Calculated properties

bare, unpassivated (001) surface of the monoclinic polymorph of HfO<sub>2</sub>, surface Hf atom (bonded to 6 O; 0.9 Å below the adsorbate-free surface's top heavy atom) beside intact adsorbed trisilylamine, surface concentration Γ = 0.95 nm⁻²
functional: HSE06 ΔSCF on r²SCAN+rVV10 geometries
remark: its lab check passed, but had no case like this; the surface is metastable, as it has a lower form; its calibration, in a metal, may not carry over; at best metastable, as a reacted form is lower; a bond of the surface opens; less sure for a transition metal in a compound
core-level Hf 4f7/2 binding energy (from the vacuum level of the adsorbate-free surface, calibrated to one measured line): 22.21 eV